Simulation summary

Ag3Pd (space group Pm-3m) | EAM (force field) | ΔH_mix from the Fm-3m end members Ag and Pd 60.54 meV atom⁻¹